Calculated properties

Compound	System	Method	Remark	Segregation energy from a substitutional site in bulk Ru (negative if bound) (most stable site) [eV]
Ta at the (11-21)[1-100] symmetric tilt grain boundary in hcp Ru	one solute atom per 0.84 nm²	RPBE	the same calculation in r2SCAN missed its lab check	-0.30